Computed values

| Crystal | Space group | Theory | Remark | Result |
|---|---|---|---|---|
| trigonal Al2 La2 Pd3 Pt1 | P3m1 | r2SCAN | metallic, and in good metals electrons carry most of the heat | ratio of bulk modulus to shear modulus 2.83; speed of sound (longitudinal) 4.06 km/s; transverse speed of sound 1.99 km/s; average speed of sound 2.24 km/s; Debye temperature 242 K; glass limit of κ$_{lat}$ 0.59 W/(m K) |
| orthorhombic Au2 Ga1 Mg5 | Pbam | r2SCAN | - | ε″ (interband, 0.5 eV) 143; ε″ (interband, 0.75 eV) 102; ε″ (interband, 1 eV) 77; ε″ (interband, 1.25 eV) 57; ε″ (interband, 1.5 eV) 34; ε″ (interband, 2 eV) 20 |
| Ta2OsB2 | P4/mnc | r2SCAN | - | number of electrons in occupied 5d states per Ta atom 3.9; occupied Ta 5d band center relative to the Fermi level -4.02 eV; number of electrons in occupied 5d states per Os atom 6.8; occupied Os 5d band center relative to the Fermi level -3.93 eV; number of electrons in occupied 2p states per B atom 2.6; occupied B 2p band center relative to the Fermi level -4.79 eV |
| monoclinic Ni2 Pd1 Se6 | C2/m | r²SCAN+rVV10 | metallic, and in good metals electrons carry most of the heat | ratio of bulk modulus to shear modulus 2.26; speed of sound (longitudinal) 3.78 km/s; transverse speed of sound 1.99 km/s; average speed of sound 2.23 km/s; Debye temperature 250 K; glass limit of κ$_{lat}$ 0.61 W/(m K) |
| CaNiGe | P4/nmm | r2SCAN | - | N(E$_{F}$) 0.69 per eV per atom |
| orthorhombic Al1 Ru2 Y2 | Immm | r2SCAN | - | number of electrons in occupied 4d states per Y atom 1.9; occupied Y 4d band center relative to the Fermi level -2.14 eV; number of electrons in occupied 4d states per Ru atom 7.6; occupied Ru 4d band center relative to the Fermi level -1.93 eV; number of electrons in occupied 3p states per Al atom 2.0; occupied Al 3p band center relative to the Fermi level -2.70 eV |
| monoclinic Co3 Li4 O16 Sb2 Sn3 | Cm | r²SCAN+U | - | number of electrons in occupied 3d states per Co atom 7.2; occupied Co 3d band centre relative to the VBM -2.76 eV; number of electrons in occupied 5s states per Sn atom 0.6; occupied Sn 5s band centre relative to the VBM -7.72 eV; number of electrons in occupied 5p states per Sn atom 0.9; occupied Sn 5p band centre relative to the VBM -5.39 eV |
| rhombohedral Br6 Li2 Rb1 Y1 | R3 | r²SCAN+rVV10 | - | calculated minimum direct band gap 4.76 eV |
| Ba3Cu2Al9 | Immm | r2SCAN | - | stiffness coefficient c$_{44}$ 33.3 GPa; stiffness coefficient c$_{55}$ 42.5 GPa; stiffness coefficient c$_{66}$ 39.4 GPa |
| tetragonal Ni1 Ru5 V4 | P4/mmm | r2SCAN | - | ε″ (interband, 0.5 eV) 123; ε″ (interband, 0.75 eV) 78; ε″ (interband, 1 eV) 53; ε″ (interband, 1.25 eV) 40; ε″ (interband, 1.5 eV) 42; ε″ (interband, 2 eV) 41 |
| monoclinic Am1 F7 Fr2 | C2/c | r2SCAN | - | depth of the other spin channel's band edge below the valence band maximum 0.26 eV; spin splitting between the conduction band edges 1.19 eV |
| orthorhombic Ga1 Si1 Y3 | Cmmm | r2SCAN | - | mean Y Bader volume 20.2 Å^3; mean Ga Bader volume 31.7 Å^3; mean Si Bader volume 30.8 Å^3 |
| monoclinic Al1 O8 Rb1 S2 | C2/m | r2SCAN | - | splitting of the top two valence bands 0.19 eV |
| rhombohedral Fe4 Ge2 Ni1 | R$\bar{3}$m | r2SCAN | - | ΔH$_{f}$ -0.1 eV per atom |
| hexagonal Ga3 Rh9 Si2 Y3 | P$\bar{6}$2m | r2SCAN | - | abs. cross section per particle volume (small sphere in water, 400–700 nm) 16 μm²/μm³; abs. cross section per particle volume (small sphere in water, 700–1350 nm) 5.2 μm²/μm³ |
| hexagonal As1 Ca1 | P6$_{3}$/mmc | r²SCAN+rVV10 | - | perceptual lightness L* 67; CIELAB a* (+ red, − green) 9; b* coordinate in CIELAB colour space -6; CIELAB chroma 10 |
| tetragonal Al1 Ni8 | I4/mmm | r2SCAN | metallic, and in good metals electrons carry most of the heat | ratio of bulk modulus to shear modulus 2.08; speed of sound (longitudinal) 6.35 km/s; transverse speed of sound 3.44 km/s; average speed of sound 3.84 km/s; Debye temperature 518 K; glass limit of κ$_{lat}$ 1.5 W/(m K) |
| tetragonal Al4 Eu1 | I4/mmm | r2SCAN | - | perceptual lightness L* 81; CIELAB a* (+ red, − green) 2; b* coordinate in CIELAB colour space -3; CIELAB chroma 4 |
| monoclinic C$_{12}$H$_{8}$N$_{4}$NiO$_{2}$ | P2$_{1}$/c | r²SCAN+rVV10 | - | cell volume per atom 10 A^3/atom |
| orthorhombic Mg1 Mn1 O4 Zn1 | Imma | r²SCAN+U | - | m$_{h}$* (∥ a) 0.83 m0; hole effective mass along c 14 m0; hole mass along the b-axis 44 m0 |
| Au2SnTe3 | C2/m | r²SCAN+rVV10 | - | number of electrons in occupied 5d states per Au atom 9.7; occupied Au 5d band center relative to the Fermi level -4.48 eV; number of electrons in occupied 5s states per Sn atom 1.6; occupied Sn 5s band center relative to the Fermi level -7.28 eV; number of electrons in occupied 5p states per Sn atom 2.2; number of electrons in occupied 5s states per Te atom 1.9 |
| monoclinic Cs1 O3 Rh1 Sr1 | C2/m | r2SCAN | - | number of electrons in occupied 5p states per Cs atom 5.9; occupied Cs 5p band center relative to the Fermi level -8.96 eV; number of electrons in occupied 4d states per Rh atom 7.3; occupied Rh 4d band center relative to the Fermi level -3.37 eV; number of electrons in occupied 2p states per O atom 5.1; occupied O 2p band center relative to the Fermi level -3.45 eV |
| monoclinic Al5 Ni2 | C2/c | r2SCAN | - | reflectivity (450 nm) 63 %; reflectivity (550 nm) 64 %; reflectivity (633 nm) 63 %; reflectivity (650 nm) 63 % |
| TlMnCl3 | Pnma | r²SCAN+U+rVV10 | - | stiffness coefficient c$_{11}$ 37.3 GPa; stiffness coefficient c$_{12}$ 22.7 GPa; stiffness coefficient c$_{13}$ 25.5 GPa; stiffness coefficient c$_{22}$ 54.1 GPa; stiffness coefficient c$_{23}$ 20.9 GPa; stiffness coefficient c$_{33}$ 45.8 GPa |
| MgPd3Sb | P2/m | r2SCAN | - | ε″ (interband, 3 eV) 10; ε″ (interband, 5 eV) 4.9 |
| monoclinic Al2 Cu1 La8 | C2/m | r2SCAN | - | ε″ (interband, 3 eV) 9.8; ε″ (interband, 5 eV) 4.8 |
| Fe4PdAl5 | P4/mmm | r2SCAN | - | bulk modulus B$_{0}$ 124 GPa |
| monoclinic As2 Ba6 I3 Rh1 | C2/m | r²SCAN+SOC | - | r²SCAN bandgap including SOC 1.74 eV |
| triclinic K1 Mn1 O8 P2 | P$\bar{1}$ | r²SCAN+U | - | ΔH$_{f}$ -2.2 eV per atom |
| hexagonal P1 Pd6 Sn2 | P$\bar{6}$2m | r2SCAN | - | reflectivity (450 nm) 52 %; reflectivity (550 nm) 61 %; reflectivity (633 nm) 62 %; reflectivity (650 nm) 62 % |
| orthorhombic O6 Pu1 Rb1 W1 | Imma | r2SCAN | - | magnetic moment per atom 0.0 Bohr magnetons per atom |
| tetragonal Ag2 Ga1 S4 Sc1 | I$\bar{4}$ | r2SCAN | - | cell volume per atom 23 A^3/atom |